Computed values

α-cristobalite SiO2(101) surface with 4.9 single silanol groups/nm², reaction O-SiH3* + MeOH → O-SiH2(OMe)* + H2 (co-reactant's ligand exchange; following O-H* + SiH3(NiPr2) → O-SiH3* + HNiPr2; the grafted Si is bonded to one O of the surface), periodic cell with a 1.63 nm² cross section; r²SCAN+rVV10; vibrational zero-point contribution to the energy barrier from the adsorbed state: -0.11 eV; ZPE correction to the TS energy (relative to separated reactants): -0.05 eV; ΔE_ZPE for reactant adsorption before reaction: 0.07 eV; ΔZPVE from isolated reactants to isolated products: -0.15 eV